DFT results

crystal	symmetry	case	theory	result
Ni2CoSi6	I4/mmm	(100) surface, film 3.8 angstroms in thickness	PBE	work function 4.50 eV
orthorhombic cobalt ditelluride	Pnnm	-	PBE	spin polarisation near the Fermi level 0.92 %; largest spin moment on one atom 0.297 μB
Fe3Co2Pd	P4/mmm	-	PBE	lattice constant a 2.761 Å; lattice constant c 9.664 Å; density 8.831 g/cm³; mean distance to the nearest neighbour 2.492 Å; mean distance from Pd to its 14 nearest neighbours 2.809 Å
Ba3ZrTi2O9	P-3m1	-	PBEsol	formation energy -3.31 eV/atom
ordered Mg0.2Zn0.8S	-	(11-20)-oriented slab, thickness: approx. 8 Å, indexing: ordered cell, substitution: Se for outermost S	PBE	electron affinity 3.55 eV
Cd4SeTe3	R3m	(11-20) surface, 6.9 Å film	PBE	calculated smallest direct gap 1.405 eV
Nb2CN	R-3m	(10-10) surface, film 5.4 angstroms in thickness	PBEsol	mean distance to the nearest neighbour 2.018 Å; distance between the film's outermost nuclei 4.361 Å; shortest distance between two atoms 1.951 Å
MoW2S8O	Cmmm	-	PET-MAD-S 1.6 (machine-learned potential)	bulk modulus 90 GPa